[r2SCAN+U] BaNiIrO6 in P312: rms thermal displacement of Ba atoms parallel to c at 298 K = 0.078 angstrom, 298 K rms displacement ⟨u_⊥c²⟩^(1/2) of barium atoms = 0.105 angstrom, rms thermal displacement of Ni atoms parallel to c at 298 K = 0.083 angstrom, 298 K rms displacement ⟨u_⊥c²⟩^(1/2) of nickel atoms = 0.068 angstrom, rms thermal displacement of Ir atoms parallel to c at 298 K = 0.082 angstrom, 298 K rms displacement ⟨u_⊥c²⟩^(1/2) of iridium atoms = 0.066 angstrom
[r²SCAN] aluminium nitride in P4₂/mnm, #136: rms thermal displacement of Al atoms parallel to c at 298 K = 0.054 angstrom, 298 K rms displacement ⟨u_⊥c²⟩^(1/2) of aluminum atoms = 0.058 angstrom, rms thermal displacement of N atoms parallel to c at 298 K = 0.058 angstrom, 298 K rms displacement ⟨u_⊥c²⟩^(1/2) of nitrogen atoms = 0.061 angstrom
[r²SCAN] KNa₂AuO₂ in Pnnm, #58: rms displacement of K along the a axis at 298 K = 0.130 angstrom, u_rms(K) along b at 298 K = 0.171 angstrom, rms thermal displacement of K atoms parallel to c at 298 K = 0.119 angstrom, rms displacement of Na along the a axis at 298 K = 0.138 angstrom, u_rms(Na) along b at 298 K = 0.144 angstrom, rms thermal displacement of Na atoms parallel to c at 298 K = 0.118 angstrom
[r²SCAN] BiMgMnO₆ in P1̄, #2: rms displacement of Mn along the a axis at 298 K = 0.061 angstrom, u_rms(Mn) along b at 298 K = 0.065 angstrom, rms thermal displacement of Mn atoms parallel to c at 298 K = 0.069 angstrom, rms displacement of O along the a axis at 298 K = 0.080 angstrom, u_rms(O) along b at 298 K = 0.084 angstrom, rms thermal displacement of O atoms parallel to c at 298 K = 0.092 angstrom